First-principles data

## tetragonal Fe₄Al₃B₂ (space group No. 123)
DFT-r2SCAN results
states at the Fermi level: 0.30 per eV per atom

## monoclinic La₂Sb₅ (space group No. 11)
r2SCAN+rVV10 results
states at the Fermi level: 0.030 per eV per atom

## monoclinic Sc₆IrZn₃ (space group No. 11)
DFT-r2SCAN results
states at the Fermi level: 0.60 per eV per atom

## monoclinic YPd₄Sn₃ (space group No. 6)
DFT-r2SCAN results
states at the Fermi level: 0.37 per eV per atom

## Ag14ZnSn (space group Amm2)
DFT-r2SCAN results
states at the Fermi level: 0.29 per eV per atom

## tetragonal TiV₅Pt₂ (space group No. 115)
DFT-r2SCAN results
states at the Fermi level: 0.87 per eV per atom

## monoclinic Ca₂Pt₂Al₃Sn (space group No. 8)
DFT-r2SCAN results
states at the Fermi level: 0.36 per eV per atom

## orthorhombic Y₂InSi₂ (space group No. 55)
DFT-r2SCAN results
states at the Fermi level: 0.30 per eV per atom

## orthorhombic Ti₂Ru₅B₄ (space group No. 55)
DFT-r2SCAN results
states at the Fermi level: 0.31 per eV per atom

## orthorhombic Co₅Ir₃ (space group No. 65)
DFT-r2SCAN results
states at the Fermi level: 0.82 per eV per atom

## orthorhombic Sr₂Ag₇ (space group No. 63)
DFT-r2SCAN results
states at the Fermi level: 0.35 per eV per atom

## monoclinic La₇RhPt₄ (space group No. 8)
DFT-r2SCAN results
states at the Fermi level: 0.71 per eV per atom

## fcc silver
DFT-r2SCAN results
states at the Fermi level: 0.26 per eV per atom

## Y2RuPd (space group P4/mmm)
DFT-r2SCAN results
states at the Fermi level: 0.46 per eV per atom

## tetragonal Hf₂NbAu (space group No. 123)
DFT-r2SCAN results
states at the Fermi level: 0.88 per eV per atom

## G-phase Ta₆Fe₁₆Si₇
DFT-r2SCAN results
states at the Fermi level: 0.55 per eV per atom